PET-MAD-S 1.6 (machine-learned potential) run on Rb₂Cs₂Cl₃Br (No. 99), +0.8% biaxial strain in the (100) plane finished: V/N = 35 Å³/atom
DFT (LDA) run on Al₂GaInN₄ (No. 187), at 6 GPa finished: electron effective mass m* = 0.19 m₀
DFT-r2SCAN run on SnZrCa₂O₆ (No. 123), at 8 GPa finished: cell parameter a = 4.022 Å, c = 7.990 Å, volumetric mass density = 4.961 g/cm³, average nearest-neighbor distance ⟨dNN⟩ = 2.157 Å, avg. NN distance at the Ca site (12 neighbors) = 2.838 Å
DFT-PBEsol run on TiWSi₂ (No. 44) finished: cell parameter a = 3.086 Å, unit-cell parameter b = 7.842 Å, c = 4.768 Å, volumetric mass density = 8.285 g/cm³, average nearest-neighbor distance ⟨dNN⟩ = 2.565 Å, minimum first-shell distance around W = 2.562 Å
DFT-r2SCAN run on wurtz-stannite SnCdLi₂S₄ (remark: without LO-TO splitting) finished: highest phonon wavenumber at q = 0 (without LO–TO splitting) = 396 cm^-1
DFT-PBEsol run on altaite (lead telluride), at 1.5 GPa finished: optical anisotropy Δn (ne − no) = 0.000
LAK run on NiCoFe₂ (No. 123), +1% uniaxial strain along [001] finished: net magnetization = 2.1 Bohr magnetons per atom
WC run on hcp ruthenium (No. 194), at 8 GPa finished: calculated E_gap = 0.0 eV; vs expt.: Ru (hexagonal, P63/mmc) at ambient pressure: band gap = 0 eV (a metal, no gap)
MACE-MPA-0 (machine-learned potential) run on HfS2, sheet, +3% uniaxial strain in its plane, at right angles to a shortest lattice vector finished: lowest optical phonon frequency at Γ (imaginary shown as negative) = 142.1 cm^-1
DFT-r2SCAN run on RuCoGeSi (No. 99), -3% biaxial strain in the (110) plane finished: V/N = 12 Å³/atom
DFT (LDA) run on VTaC2 (P4/mmm) finished: calculated E_gap = 0.0 eV
DFT-PBE run on TmNiGa (Pnma) finished: ΔEf = -0.7 eV per atom
PBEsol+D3(BJ) run on Cd₄S₃Se (No. 12) finished: electronic density of states near the Fermi level (within about 0.2 eV) = 0.083 states/eV per atom
PBEsol+D3(BJ) run on α-magnesium bismuthide finished: ΔEf = -0.2 eV per atom; vs expt.: formation enthalpy = -30.3 kcal/mol (298 K)
DFT-PBE run on ZrTi2TaVN5 (Imm2), -3% uniaxial strain along [001] finished: cell parameter a = 3.117 Å, unit-cell parameter b = 4.368 Å, c = 14.88 Å, volumetric mass density = 8.014 g/cm³, average nearest-neighbor distance ⟨dNN⟩ = 2.130 Å, minimum first-shell distance around Ta = 2.142 Å
DFT-r2SCAN run on B2NSb (C2/m) (remark: doubtful: it includes the strain energy of another functional's geometry) finished: ΔEf = 0.1 eV per atom
rigid-ion Morse (force field) run on MgZnO2 (Ima2), +2.25% uniaxial strain along [010], other dimensions held finished: E_strained − E_unstrained = 3.697 meV per atom, uniaxial stress (+ tensile, − compressive) = 4.370 GPa
MACE-MPA-0 (machine-learned potential) run on CrTiSiN (R3m), +2% biaxial strain in the (0001) plane, other dimensions held finished: E_strained − E_unstrained = 8.547 meV per atom, average of the two in-plane principal stresses (tension taken as positive) = 5.810 GPa
DFT-PBEsol run on SnSiSe₄ (No. 5), -4.5% biaxial strain in the (010) plane finished: cell parameter a = 5.521 Å, unit-cell parameter b = 12.14 Å, c = 10.35 Å, volumetric mass density = 4.448 g/cm³, average nearest-neighbor distance ⟨dNN⟩ = 2.351 Å, minimum first-shell distance around Si = 2.264 Å
r2SCAN+rVV10 run on GaIn₃TeSe₃ (No. 156) finished: electron effective mass m* = 0.10 m₀
DFT-PBE run on AlScTi₂O₆ (No. 123) finished: volumetric mass density = 3.997 g/cm³, average nearest-neighbor distance ⟨dNN⟩ = 2.008 Å, cell parameter a = 5.339 Å, c = 3.843 Å, avg. NN distance at the Ti site (12 neighbors) = 2.686 Å
DFT-r2SCAN run on K2CrO4 (Cmcm) finished: calculated E_gap = 3.4 eV
MACE-MPA-0 (machine-learned potential) run on ZrNbSr₂O₆ (No. 123) finished: bulk modulus K = 159 GPa
DFT-PBEsol run on PdPtMn₂ (No. 47), +3.6% uniaxial strain along [100] (remark: doubtful: the run may have ended in a false, metastable or unconverged electronic or spin state) finished: electronic density of states near the Fermi level (within about 0.4 eV) = 0.508 states/eV per atom